Computed values

Calculations on ZrCo2Si2 (space group I4/mmm) with r2SCAN yield a C_abs/V of a small sphere in water (400–700 nm) of 16 μm²/μm³ and a C_abs/V of a small sphere in water (700–1350 nm) of 6.6 μm²/μm³.
Calculations on Cs3Ag2CaBr9 (space group P-3m1) with r2SCAN+rVV10 yield a C_abs/V of a small sphere in water (400–700 nm) of 7.6 μm²/μm³ and a C_abs/V of a small sphere in water (700–1350 nm) of 20 μm²/μm³.
With r2SCAN, we obtain for Sr3Zn2Ga (space group P4/mmm) a C_abs/V of a small sphere in water (400–700 nm) of 34 μm²/μm³ and a C_abs/V of a small sphere in water (700–1350 nm) of 6.7 μm²/μm³.
With r2SCAN, we obtain for Y2RuGa4Ge2 (space group I4/mmm) a C_abs/V of a small sphere in water (400–700 nm) of 13 μm²/μm³ and a C_abs/V of a small sphere in water (700–1350 nm) of 6.2 μm²/μm³.
Calculations on Sc2HfNiIr2Al3 (space group Amm2) with r2SCAN yield a C_abs/V of a small sphere in water (400–700 nm) of 14 μm²/μm³ and a C_abs/V of a small sphere in water (700–1350 nm) of 5.7 μm²/μm³.
Calculations on Y3Mg4Au4 (space group Immm) with r2SCAN yield a C_abs/V of a small sphere in water (400–700 nm) of 26 μm²/μm³ and a C_abs/V of a small sphere in water (700–1350 nm) of 4.8 μm²/μm³.
Calculations on GdPb3 (space group Pm-3m) with r2SCAN yield a C_abs/V of a small sphere in water (400–700 nm) of 13 μm²/μm³ and a C_abs/V of a small sphere in water (700–1350 nm) of 2.9 μm²/μm³.
With r2SCAN, we obtain for Sc6Ag5Zn (space group Cmmm) a C_abs/V of a small sphere in water (400–700 nm) of 26 μm²/μm³ and a C_abs/V of a small sphere in water (700–1350 nm) of 11 μm²/μm³.
Calculations on BaYAu (space group P4/nmm) with r2SCAN yield a C_abs/V of a small sphere in water (400–700 nm) of 26 μm²/μm³ and a C_abs/V of a small sphere in water (700–1350 nm) of 6.4 μm²/μm³.
Calculations on LaY2Ga4 (space group Immm) with r2SCAN yield a C_abs/V of a small sphere in water (400–700 nm) of 16 μm²/μm³ and a C_abs/V of a small sphere in water (700–1350 nm) of 6.1 μm²/μm³.
With r2SCAN, we obtain for Ca2ZnIn3 (space group Cm) a C_abs/V of a small sphere in water (400–700 nm) of 13 μm²/μm³ and a C_abs/V of a small sphere in water (700–1350 nm) of 4.7 μm²/μm³.
Calculations on Ca2Pd2Ag (space group C2/c) with r2SCAN yield a C_abs/V of a small sphere in water (400–700 nm) of 27 μm²/μm³ and a C_abs/V of a small sphere in water (700–1350 nm) of 7.3 μm²/μm³.
With r2SCAN, we obtain for Sc2ZrGaO (space group P4/mmm) a C_abs/V of a small sphere in water (400–700 nm) of 15 μm²/μm³ and a C_abs/V of a small sphere in water (700–1350 nm) of 5.3 μm²/μm³.
With r2SCAN, we obtain for Ag4Te2S (space group C2/m) a C_abs/V of a small sphere in water (400–700 nm) of 11 μm²/μm³ and a C_abs/V of a small sphere in water (700–1350 nm) of 3.6 μm²/μm³.
Calculations on Pd4Au5Bi (space group C2/m) with r2SCAN yield a C_abs/V of a small sphere in water (400–700 nm) of 19 μm²/μm³ and a C_abs/V of a small sphere in water (700–1350 nm) of 4.2 μm²/μm³.
With r2SCAN, we obtain for Zr2RuSi2 (space group C2/m) a C_abs/V of a small sphere in water (400–700 nm) of 12 μm²/μm³ and a C_abs/V of a small sphere in water (700–1350 nm) of 5.2 μm²/μm³.
With r2SCAN, we obtain for TiRhIrGa (space group F-43m) a C_abs/V of a small sphere in water (400–700 nm) of 7.7 μm²/μm³ and a C_abs/V of a small sphere in water (700–1350 nm) of 4.3 μm²/μm³.
With r2SCAN, we obtain for Ca3Ag4Au4 (space group Immm) a C_abs/V of a small sphere in water (400–700 nm) of 34 μm²/μm³ and a C_abs/V of a small sphere in water (700–1350 nm) of 4.8 μm²/μm³.
With r2SCAN, we obtain for YRh2B2 (space group I4/mmm) a C_abs/V of a small sphere in water (400–700 nm) of 18 μm²/μm³ and a C_abs/V of a small sphere in water (700–1350 nm) of 7.3 μm²/μm³.
With r2SCAN, we obtain for La2RhPtIn4 (space group Amm2) a C_abs/V of a small sphere in water (400–700 nm) of 14 μm²/μm³ and a C_abs/V of a small sphere in water (700–1350 nm) of 5.8 μm²/μm³.
With r2SCAN, we obtain for Zr2FeCu (space group P4/mmm) a C_abs/V of a small sphere in water (400–700 nm) of 15 μm²/μm³ and a C_abs/V of a small sphere in water (700–1350 nm) of 6.2 μm²/μm³.
Calculations on Ca3Ru4Ga4 (space group I-43m) with r2SCAN yield a C_abs/V of a small sphere in water (400–700 nm) of 24 μm²/μm³ and a C_abs/V of a small sphere in water (700–1350 nm) of 4.2 μm²/μm³.
Calculations on TiIrAuZn (space group P4mm) with r2SCAN yield a C_abs/V of a small sphere in water (400–700 nm) of 13 μm²/μm³ and a C_abs/V of a small sphere in water (700–1350 nm) of 4.8 μm²/μm³.
With r2SCAN, we obtain for ScZr3N (space group Pm-3m) a C_abs/V of a small sphere in water (400–700 nm) of 14 μm²/μm³ and a C_abs/V of a small sphere in water (700–1350 nm) of 6.9 μm²/μm³.